DFT results

When a rearranged form of fluorinated wurtzite ZnO(10-10), with F, after adsorbing 0.7 HF per nm² (1.34 nm² cell) is calculated with RPBE//r²SCAN+rVV10 (remark: a rebuilt layer, which a real surface needn't reach), the change in vacuum level on surface modification, aligned to the potential in the slab interior is -0.33 eV.

When α-quartz SiO2(0001) with 9.7 geminal silanols per nm², after adsorbing 4.2 HCl per nm² (1.44 nm² cell) is calculated with rev-vdW-DF2//r²SCAN+rVV10, the change in vacuum level on surface modification, aligned to the potential in the slab interior is 0.75 eV.

We ran rev-vdW-DF2//r²SCAN+rVV10 on an a-HfO2 surface prepared with 6.7 OH per nm² and then dosed to an uptake of 5.0 HF per nm² (1.20 nm² cell) (remark: a rebuilt layer, which a real surface needn't reach; one patch of a glass that a learned potential made) and found that its change in vacuum level on surface modification, aligned to the potential in the slab interior is 0.57 eV.

When H-passivated Si(111) (one H per top Si atom) in which 0.9 H/nm² have been swapped for Br (1.15 nm² cell) is calculated with HSE06//r²SCAN+rVV10 (remark: r2SCAN+rVV10 missed its lab check on level shifts), the change in vacuum level on surface modification, aligned to the potential in the slab interior is 0.21 eV.

When initially bare GaN(10-10), after adsorbing 6.1 HCl per nm² (0.99 nm² cell) is calculated with RPBE//r²SCAN+rVV10, the change in vacuum level on surface modification, aligned to the potential in the slab interior is 1.69 eV.

We ran rev-vdW-DF2//r²SCAN+rVV10 on the initially clean β-Si3N4(10-10) surface with 2 N replaced by 3 O at each of 2.3 sites per nm² (1.32 nm² cell) (remark: a rebuilt layer, which a real surface needn't reach) and found that its change in vacuum level on surface modification, aligned to the potential in the slab interior is -0.22 eV.

We ran rev-vdW-DF2//r²SCAN+rVV10 on initially bare m-ZrO2(-111) after adsorption of 10.5 HBr/nm² (1.33 nm² cell) (remark: a rebuilt layer, which a real surface needn't reach) and found that its change in vacuum level on surface modification, aligned to the potential in the slab interior is 1.54 eV.

When HF-adsorbed rutile TiO2(110) (surface density 1.7 HF nm⁻², no preadsorbed species) (1.15 nm² cell) is calculated with r²SCAN+rVV10 (remark: a rebuilt layer, which a real surface needn't reach; sensitive to the slab's thickness), the change in vacuum level on surface modification, aligned to the potential in the slab interior is 0.02 eV.

We ran rev-vdW-DF2//r²SCAN+rVV10 on initially bare amorphous InGaZnO4, after replacing 0.9 O per nm² by 2 Cl each (1.16 nm² cell) (remark: one patch of a glass that a learned potential made) and found that its change in vacuum level on surface modification, aligned to the potential in the slab interior is 0.18 eV.

We ran rev-vdW-DF2//r²SCAN+rVV10 on hydroxylated rutile SnO2(110), with 4.7 terminal OH and 4.7 bridging OH per nm², after replacing 2.3 OH per nm² by F (1.29 nm² cell) (remark: sensitive to the slab's thickness) and found that its change in vacuum level on surface modification, aligned to the potential in the slab interior is 0.53 eV.

We ran HSE06//r²SCAN+rVV10 on the reconstructed fluorinated (010) surface of β-Ga2O3, with F in terminal and bridging sites, following adsorption of 1.5 HF per nm² (1.37 nm² cell) (remark: a rebuilt layer, which a real surface needn't reach) and found that its change in vacuum level on surface modification, aligned to the potential in the slab interior is -0.26 eV.

We ran r²SCAN+rVV10 on HCl-adsorbed bixbyite In2O3(111) (1.7 HCl/nm², initially bare) (1.78 nm² cell) and found that its change in vacuum level on surface modification, aligned to the potential in the slab interior is -0.05 eV.

We ran rev-vdW-DF2//r²SCAN+rVV10 on InP (110) surface, bare before adsorption, with 16.3 × 10¹⁴ Cl atoms/cm² adsorbed (1.47 nm² cell) (remark: a rebuilt layer, which a real surface needn't reach; r2SCAN+rVV10 missed its lab check on level shifts) and found that its change in vacuum level on surface modification, aligned to the potential in the slab interior is 1.38 eV.

When hydroxylated α-Al2O3(0001), with 15.3 bridging OH per nm², after adsorbing 4.4 HCl per nm² (1.37 nm² cell) is calculated with HSE06//r²SCAN+rVV10, the change in vacuum level on surface modification, aligned to the potential in the slab interior is 3.04 eV.

When Si0.5Ge0.5(100)-(2×1), with one Cl on each dimer atom, after adsorbing 13.1 O per nm² (1.23 nm² cell) is calculated with RPBE//r²SCAN+rVV10 (remark: a rebuilt layer, which a real surface needn't reach; one random arrangement of the alloy; r2SCAN+rVV10 missed its lab check on level shifts), the change in vacuum level on surface modification, aligned to the potential in the slab interior is -0.66 eV.

We ran RPBE//r²SCAN+rVV10 on AlN(0001) with every outermost Al singly capped (NH2:NH3 = 3:1), after adsorptive uptake of 6.0 HF nm⁻² (1.00 nm² cell) (remark: the polar slab has an unscreened field) and found that its change in vacuum level on surface modification, aligned to the potential in the slab interior is 0.19 eV.